At the GGA-PBEsol level, the (11-20) face of Ga2AlBAs4 (space group P3m1, trigonal) (5.8 Å film) shows an electron affinity (EA) of 4.9 eV.
At the HSE06@PBE level, the (010) surface of Ga3AlP2As2 (space group Cm) (3.9 Å film) shows an electron affinity (EA) of 3.4 eV.
At the DFT-LDA level, a nanosheet of ordered As2S1.5Se1.5 (remark: doubtful) shows an electron affinity (EA) of 4.7 eV.
At the r²SCAN level, a neutral Ga-on-Se antisite in a sheet of GaSe (32-atom cell) (remark: doubtful) shows an electron affinity (EA) of 4.4 eV.